Computed values

| formula | system | functional | remark | result |
|---|---|---|---|---|
| amorphous InGaZnO₄ (a-InGaZnO₄) | Zn atom (bonded to 4 O and 1 H; to 4 O without the defect; 1.74 Å from the defect) at interstitial H (charge -1; as H on metal; nearest metals Zn at 1.6 Å, Zn at 1.7 Å, Ga at 2.5 Å, Ga at 2.8 Å and In at 3.5 Å) | LAK on r²SCAN geometries | such values missed their lab check; a learned potential made the glass; usually not the lowest form at this charge; includes a lasting rearrangement of the glass | ⁶⁷Zn NQCC (C_Q) 27.2 MHz |
| 2,2,6,6-tetramethyl-3,5-heptanedione (enol) adsorbed on amorphous SiO2 with 2.1 OSiMe3 and 2.1 OH per nm² | coverage 0.69 per nm², reacted: C12H23O2 (with CH3 from the surface, on Si) | rev-vdW-DF2//r²SCAN+rVV10 | not checked against measurements; one small patch, and a learned potential made the glass; the surface is metastable, as it has a lower form; other products may be lower | ΔE_ads, reactive, from the gas phase (exothermic < 0) -0.96 eV |